formula  symmetry  case  method  remark  result
bare α-Al2O3(1-102) slab  -  etch step HBr(g) → Br (on 1 Al) + H (on 1 O) (HBr splitting its H-Br bond, starting over Al and O), 1.22 nm² cell  HSE06-D3(BJ)//r²SCAN+rVV10  -  theoretical initial thin-slab band gap including surface states 5.74 eV; pre-reaction highest occupied energy level of the slab with respect to vacuum -7.38 eV; pre-reaction lowest unoccupied energy level of the slab with respect to vacuum -1.64 eV; theoretical electronic gap of the thin slab model with surface-bound products, counting surface states 5.43 eV
Mn substituting for Cu at the coincidence interface of Al-terminated θ-CuAl2(001) with O-terminated α-quartz SiO2(0001)  -  substituting on the most compressed Cu site, one solute atom per 1.08 nm², matched at 3:5 surface cells, rotated by 15°, SiO2 strained by 3.5% and -0.4%  r²SCAN  not checked against measurements; an idealized interface, with no sites tried inside the SiO2; the partner has distorted  solute segregation energy, referenced to a substitutional site in bulk CuAl2 (negative values favour segregation) 0.52 eV
polar orthorhombic HfO2  Pca2_1  Si_Hf-Al_Hf pair, charge -3, C1 symmetry  r²SCAN  -  interatomic distance d_Si–O from the defect Si, averaged over 3 adjacent O atoms 1.706 Å; d_min(Al–O) at the defect 1.809 Å; net spin magnetic moment 0 Bohr magnetons
gaseous Si(vinyl)F2  -  name: difluoro(vinyl)silicon  ωB97M-V without VV10//ωB97X-D3(BJ)  -  μ 2.28 D
ZB AlN containing 8.33% neodymium (cation basis)  -  stress-free, one quasi-random Al44Nd4N48 cell  r²SCAN+rVV10  -  unit-cell volume per cation site 22.08 Å^3
H2 adsorbed on Co/Si-terminated CoSi2(110)  -  -  detailed balance with unit sticking on rev-vdW-DF2  this method missed its lab check on binding energies  log₁₀ of the desorption rate coefficient in s⁻¹ at 200 °C 11.3; log₁₀ of the desorption rate coefficient in s⁻¹ at 300 °C 11.8; log₁₀ of the desorption rate coefficient in s⁻¹ at 400 °C 12.2
Mg and Ti co-doped wurtzite AlN (8.33% and 8.33% of cation sites, respectively)  -  stress-free, one quasi-random Al40Mg4Ti4N48 cell, uniform polarization reversal through the layered hexagonal structure  r²SCAN+rVV10  -  volume per cation at the transition state 20.23 Å^3; c/a (TS) 1.313; theoretical energy gap (at the transition state) 1.6 eV
H-terminated Si(100)-(2×1), one H per surface dimer atom  -  reaction Si-H* + SiHCl3 → Si-Cl* + SiH2Cl2, 1.18 nm² cell, gas at 10 Pa  transition-state theory on ωB97M-V//r²SCAN+rVV10  r2SCAN+rVV10 missed its lab check on sticking probabilities  Ea(from adsorbed state, 250 °C) in the Arrhenius rate law 1.73 eV; log10 of the surface reaction rate constant relative to the adsorbed state, k in s⁻¹, T = 250 °C -4.2; log10 of the backward rate constant (s⁻¹) at 250 °C -3.7; lg of the reactive collision probability at the surface at 250 °C -17.5